Computed values

crystal, method, remark, Schottky barrier to the conduction band [eV], Schottky barrier to the valence band [eV]
"Ir2Si/silicon(100) Schottky contact, with Te segregated at the interface", r2SCAN with HSE06 band edges, this method failed its lab check, 0.36, 0.76